Hg3 S1 Se2 (P3m1, no. 156)
functional: SCAN
volume per atom: 28.0 Å^3/atom

Ge1 Si3 Sn2 (P3m1, no. 156), (0001) biaxial strain, ε = -0.75%
functional: HSE06
εzz (z normal to the (0001) plane): 0.311 %

Bi1 Fr2 H6 Rb1 (Fm-3m, no. 225)
functional: N12
calculated VBM–CBM gap: 1.86 eV

Ir1 Ni3 Ta2 (R-3m, no. 166)
functional: HSE06
remark: without LO-TO splitting
top zone-centre optical mode: 402 cm^-1

I1 O2 Pb1 Sb1 (P21/m, no. 11)
functional: HSE06
volume per atom: 25.0 Å^3/atom

Al1 Br1 Hg1 S1 (Cm, no. 8)
functional: PBEsol
remark: doubtful
average electron effective mass: 0.31 m0

Cl6 Rb2 S1 (Fm-3m, no. 225), using the Rb2SeCl6 cell parameters
functional: LDA
lowest optical-branch frequency at the BZ center (negative for an imaginary mode): 56.25 cm^-1
direction-averaged optical dielectric constant: 4.066
long-wavelength refractive index n∞ averaged over polarisation directions: 2.016
linear birefringence (e-ray index minus o-ray index): 0.000

Ag1 Na1 Te1 (F-43m, no. 216)
functional: AM05
stiffness matrix element C44: 12.88 GPa
ν_VRH: 0.332
longitudinal sound speed in the polycrystalline material: 2.983 km/s
polycrystalline transverse sound velocity: 1.497 km/s
elastic-constant Debye temperature TD: 167.2 K